First-principles data

Formula & Symmetry & Case & Functional & Result \\
\hline
ordered In$_{0.2}$Ga$_{0.8}$As & Cm, No. 8 & Zn on the Ga site (site 3 of 4), 1 of 12 replaced & PBE & theoretical occupied-unoccupied gap 0.000 eV \\
triclinic Mn$_4$Al$_{11}$ & - & - & PBE & theoretical occupied-unoccupied gap 0.000 eV \\
InGaPSb & Pmm2, No. 25 & neutral P-on-Sb antisite, 32 atoms/cell & r2SCAN & theoretical occupied-unoccupied gap 0.000 eV \\
In3Ga2P4As & Cm & Te substituting for P (site 2 of 4), 1 in 12 & RPBE & theoretical occupied-unoccupied gap 0.000 eV \\
Si2CO2 & - & Ga substituting for Si in a sheet, 1 in 8 & HSE06 & theoretical occupied-unoccupied gap 0.000 eV \\
InGa$_3$TeSe$_3$ & P3m1, No. 156 & Sb on the Se site (site 2 of 3), 1 of 12 replaced & PBE+D3(BJ) & theoretical occupied-unoccupied gap 0.000 eV \\
Al$_3$AsSb$_2$ & P$\bar{4}$m2, No. 115 & neutral H in an interstitial position, 24 atoms/cell & B3LYP & theoretical occupied-unoccupied gap 0.000 eV \\
Cu$_4$NH & P$\bar{4}$2m, No. 111 & with +1.2% equibiaxial strain applied parallel to (001) & mBJ & theoretical occupied-unoccupied gap 0.077 eV \\
Ge$_5$Si$_9$ & Cm, No. 8 & neutral missing Ge atom (site 3 of 5), 42 atoms/cell & r2SCAN & theoretical occupied-unoccupied gap 0.000 eV \\
Ba3ZrHf2O9 & P4/mmm & Fe substituting for Hf, 1 in 4 & HSE03 & theoretical occupied-unoccupied gap 0.802 eV; M$_{tot}$ per cell 4 Bohr magnetons; maximum atom-resolved spin moment 3.332 Bohr magnetons \\
ordered W$_{0.25}$Mo$_{0.75}$S$_2$ & Imm2, No. 44 & Fe on the Mo site (site 2 of 2), 1 of 6 replaced & r²SCAN+rVV10 & theoretical occupied-unoccupied gap 0.024 eV \\
In2NP & P3m1 & - & PBE & theoretical occupied-unoccupied gap 0.000 eV \\
InGa3AlSb5 & Cm & neutral Sb vacancy (next to 4 Ga), 30-atom cell & PBE & theoretical occupied-unoccupied gap 0.000 eV \\
WMoSe2Te2 & P3m1 & neutral Se-on-W antisite, 24-atom cell & rev-vdW-DF2 & theoretical occupied-unoccupied gap 0.000 eV \\
Sn2Ge3Si3 & P3m1 & As substituting for Ge (site 3 of 3), 1 in 12 & PBE+rVV10L & theoretical occupied-unoccupied gap 0.000 eV \\
trigonal Te & P3221 & neutral Te vacancy, under +1.6% of biaxial strain in the (0001) plane, 27-atom cell & rev-vdW-DF2 & theoretical occupied-unoccupied gap 0.000 eV \\